Calculations on gaseous Sc(vinyl)3 (name: trivinylscandium) with ωB97X-D3(BJ) yield a Hirshfeld charge on the Sc atom of 0.50 e and a Hirshfeld charge on each vinyl ligand of -0.17 e.
With ωB97X-D3(BJ), we obtain for gaseous ScEt3 (name: triethylscandium) a Hirshfeld charge on the Sc atom of 0.51 e and a Hirshfeld charge on each ethyl ligand of -0.17 e.